Computed values

## Mg9Sc2O9N2 [I4/mmm]
r²SCAN results
net magnetic moment μ: 0.00 μB per atom

## Zr3Ge [I-42m]
r2SCAN+rVV10 results
net magnetic moment μ: 0.00 μB per atom

## CaIrIn5 [P4/mmm]
GGA-PBE results
net magnetic moment μ: 0.00 μB per atom

## Ti4C [R-3m]
r²SCAN results
net magnetic moment μ: 0.00 μB per atom

## Li2ZrF6 [P21/c]
r²SCAN results
net magnetic moment μ: 0.00 μB per atom

## CdPt3O6 [Cmmm]
r²SCAN results
net magnetic moment μ: 0.00 μB per atom

## Ti2BC [R-3m]
r²SCAN results
net magnetic moment μ: 0.00 μB per atom

## Bi2GeI2 [R-3m]
rev-vdW-DF2 results
net magnetic moment μ: 0.00 μB per atom

## LiSrAl [P-6m2]
GGA-PBE results
net magnetic moment μ: 0.00 μB per atom

## SiSe2 [Pna2_1]
r2SCAN+rVV10 results
net magnetic moment μ: 0.00 μB per atom

## BaSrPt2 [P-6m2]
r²SCAN results
net magnetic moment μ: 0.00 μB per atom

## CaAu5 [P6/mmm]
r²SCAN results
net magnetic moment μ: 0.00 μB per atom

## Sc2HfZrN4 [P4/mmm]
r²SCAN results
net magnetic moment μ: 0.00 μB per atom

## Hg2IBr3 [C2]
r2SCAN+rVV10 results
net magnetic moment μ: 0.00 μB per atom

## umangite (Cu3Se2)
r2SCAN+rVV10 results
remark: the magnetic order is undecided
net magnetic moment μ: 0.11 μB per atom

## NaTlCl4 [I4_1/a]
r²SCAN results
net magnetic moment μ: 0.00 μB per atom

## BaIrSi [P2_13]
r²SCAN results
net magnetic moment μ: 0.00 μB per atom

## Th2Si(P2O7)3 [P-3c1]
r²SCAN results
net magnetic moment μ: 0.00 μB per atom

## SrCa3Pd [P4/mmm]
GGA-PBEsol results
net magnetic moment μ: 0.00 μB per atom

## Sr2Sn3Bi3 [R-3m]
r²SCAN results
net magnetic moment μ: 0.00 μB per atom

## HBO2 [P212121]
r²SCAN results
net magnetic moment μ: 0.00 μB per atom

## LaLuCuSbTe2 [Cmcm]
r2SCAN+rVV10 results
net magnetic moment μ: 0.00 μB per atom

## Sn(SO4)Br2 [P-1]
r2SCAN+rVV10 results
net magnetic moment μ: 0.00 μB per atom

## SrNiSi [P4/nmm]
r2SCAN+rVV10 results
net magnetic moment μ: 0.00 μB per atom

## RbB3O5 [C2]
r²SCAN results
net magnetic moment μ: 0.00 μB per atom

## LaRh2B2C [I4/mmm]
r²SCAN results
net magnetic moment μ: 0.00 μB per atom

## CsNa2PS4 [Pmn2_1]
r2SCAN+rVV10 results
net magnetic moment μ: 0.00 μB per atom

## Li2RhIr [P-6m2]
r²SCAN results
remark: the magnetic order is undecided
net magnetic moment μ: 0.07 μB per atom

## ZnSc2Te5 [P3m1]
GGA-PBEsol results
net magnetic moment μ: 0.00 μB per atom

## RhSCl [F-43m]
r²SCAN results
net magnetic moment μ: 0.00 μB per atom

## KAg2As [P4/nmm]
r²SCAN results
net magnetic moment μ: 0.00 μB per atom

## BaIrSn3 [I4mm]
r²SCAN results
net magnetic moment μ: 0.00 μB per atom